Calculations on MgFeIr2(001) in P4/mmm with DFT-r2SCAN yield an O adsorption energy (r2SCAN) of -1.36 eV, a N adsorption energy (r2SCAN) of -0.24 eV and a difference in adsorption energies (N minus O) at the r²SCAN level of 1.12 eV.
Calculations on KRh3O6(0001) in P6_3/m with DFT-r2SCAN yield an O adsorption energy (r2SCAN) of 3.38 eV.